{"formula": "Pd₂Zn₇Zr₃", "sg": "#12", "case": "neutral zirconium vacancy defect (15-fold site), 36-atom host supercell, chemical potentials taken from the elemental phases", "xc": "PET-OMat-S (machine-learned potential)", "ΔE_f [eV]": 1.57}
{"formula": "ZrTi2N", "sg": "Cmmm", "case": "neutral Zr vacancy, 36-atom cell, from the pure elements", "xc": "r²SCAN", "ΔE_f [eV]": 4.61}
{"formula": "Ge₇SnTe₈", "sg": "#6", "case": "neutral tellurium vacancy defect (site 3 of 6), 32-atom host supercell, chemical potentials taken from the elemental phases", "xc": "HSE06", "remark": "doubtful: it includes the strain energy of another functional's geometry", "ΔE_f [eV]": 2.13}
{"formula": "CaIr₂Nb₂", "sg": "#139", "case": "neutral iridium vacancy defect, 25-atom host supercell, chemical potentials taken from the elemental phases", "xc": "HSE06", "remark": "doubtful: it includes the strain energy of another functional's geometry", "ΔE_f [eV]": 5.03}
{"formula": "As₃B₆PSb₂", "sg": "#156", "case": "neutral oxygen in an interstitial position, 48-atom host supercell, chemical potentials taken from the elemental phases", "xc": "HSE06", "remark": "doubtful: it includes the strain energy of another functional's geometry", "ΔE_f [eV]": -2.00}
{"formula": "CaGa₂Pt₂Sc", "sg": "#164", "case": "neutral antisite platinum on the gallium sublattice, 36-atom host supercell, chemical potentials taken from the elemental phases", "xc": "PBEsol", "remark": "doubtful", "ΔE_f [eV]": 0.51}
{"formula": "Pd₇Ru", "sg": "#225", "case": "neutral ruthenium vacancy defect, ruthenium-rich, 32 atoms/cell", "xc": "LDA", "remark": "doubtful: it includes the strain energy of another functional's geometry", "ΔE_f [eV]": 0.78}
{"formula": "MoSe₃TeTi", "sg": "#156", "case": "neutral antisite tellurium on the titanium sublattice, 24-atom host supercell, chemical potentials taken from the elemental phases", "xc": "r2SCAN+D3(BJ)", "ΔE_f [eV]": 4.77}